compound; system; method; remark; E_seg relative to a substitutional site in bulk Ru (negative if bound) [eV]
Al at the (21-31) twin boundary in hcp Ru; substituting for Ru 0.9 Å from the boundary plane, one solute atom per 0.93 nm²; r²SCAN; this method missed its lab check; -0.59